Compound	System	Functional	Result
c-In$_2$O$_3$	Cu$_{\mathrm{i}}$ center, in the q = +1 charge state	DFT (PBEsol)	distance from Cu to O (the 3 nearest O) 2.15 Å; distance from Cu to In (the nearest In) 2.45 Å; distance from Cu to O (the 4th to 6th nearest O) 2.47 Å; distance from Cu to In (the 2nd to 4th nearest In) 2.61 Å
corundum (Al$_2$O$_3$)	Cu$_{\mathrm{Al}}$ center, uncharged, 2 unpaired e⁻	DFT (PBEsol)	distance from Cu to O (the 3 nearest O) 1.94 Å; stretching force constant between Cu and O (the 3 nearest O) 6.9 eV/Å²; distance from Cu to O (the 4th to 6th nearest O) 2.03 Å; stretching force constant between Cu and O (the 4th to 6th nearest O) 3.6 eV/Å²